{"formula": "HfScN2", "sg": "P4/mmm", "xc": "GGA-PBE", "electronic density of states near the Fermi level (within about 0.4 eV) [states/eV per atom]": 0.203}
{"formula": "IrPtSi2", "sg": "Pmn2_1", "case": "(100)-oriented surface, t_film = 5.3 Å", "xc": "rev-vdW-DF2", "electronic density of states near the Fermi level (within about 0.4 eV) [states/eV per atom]": 0.446}
{"formula": "AlB2-type niobium diboride", "xc": "AM05", "electronic density of states near the Fermi level (within about 0.4 eV) [states/eV per atom]": 0.331}
{"formula": "C15 EuPd2", "xc": "r²SCAN", "remark": "doubtful", "electronic density of states near the Fermi level (within about 0.4 eV) [states/eV per atom]": 1.158, "electron spin polarization in an energy window around EF [%]": 69.14}